| Crystal | Symmetry | Method | Calculated bandgap energy [eV] |
|---|---|---|---|
| AuBO2 | #122 | PBEsol | 0.0 |